Calculations on a tetragonal Fe2Ge(101) slab [I4/mmm, tetragonal] (11.3 Å film) with DFT-PBEsol yield a magnetization M of 1.50 Bohr magnetons per atom.

With DFT-r2SCAN, we obtain for cubic Pt3S2O2 [P4_232, cubic] a calculated E_g of 0.00 eV.